Simulation summary

Formula & Symmetry & System & Theory & Result \\
\hline
MgRu4Sn3 & I4/mmm & - & r²SCAN & cell volume per atom 15.9 A^3/atom \\
Zn$_{4}$Si$_{2}$O$_{7}$(OH)$_{2}$·H$_{2}$O (101) & Imm2 & - & r²SCAN & surface formation energy 0.67 J/m² \\
Sr$_{3}$Cs$_{2}$Cl$_{8}$ & C2/m & palladium in an interstitial position ($\mathrm{Pd_{i}}$) & r2SCAN+rVV10 & effective volume of one added palladium atom -184.7 Å3; change in total cell magnetisation on addition of one palladium atom 0.00 μB \\
PtBa & P6$_{3}$/mmc & - & rev-vdW-DF2 & surface energy of the most stable facet and termination 0.62 J/m²; work function ϕ of the energetically favoured termination of the easiest-to-form crystal face 2.49 eV \\